When B4P2AsSb [Amm2] is calculated with PBEsol, the lowest optical phonon at the zone centre (negative if imaginary) is 111.5 cm⁻¹.
When NaYRuH6 [F-43m] is calculated with MACE-MPA-0 (machine-learned potential), the lowest optical phonon at the zone centre (negative if imaginary) is 158.0 cm⁻¹.
We ran PBEsol on PbSe2 [I4/mcm] (-1.5% axial strain in the [100] direction) and found that its lowest optical phonon at the zone centre (negative if imaginary) is -48.33 cm⁻¹.
We ran HSE06 on Pb2CuO2F2 [I4/mmm] and found that its lowest optical phonon at the zone centre (negative if imaginary) is -63.16 cm⁻¹.
When NbZrS3Te [P3m1] is calculated with HSE06+D3(BJ), the lowest optical phonon at the zone centre (negative if imaginary) is 39.33 cm⁻¹.
We ran PBEsol on Pb2Hg3Te5 [I-4m2] (using the Cd2Hg3Te5 cell parameters) and found that its lowest optical phonon at the zone centre (negative if imaginary) is -39.16 cm⁻¹.
When NaLiH4O2BrI [Pm] is calculated with r2SCAN, the lowest optical phonon at the zone centre (negative if imaginary) is -38.96 cm⁻¹, the mean electronic relative permittivity is 2.766 and the long-wavelength refractive index (mean over directions) is 1.663.
We ran HSE06 on Fe2PtPd [P4/mmm] (+2.4% biaxial strain in the (001) plane, other dimensions held) and found that its lowest optical phonon at the zone centre (negative if imaginary) is 109.0 cm⁻¹.